| Compound | Space group | System | Theory | Surface energy [J/m2] |
|---|---|---|---|---|
| (001) NbO₂ surface | P2₁/c | t_film = 10.1 Å | DFT (r2SCAN) | 1.1 |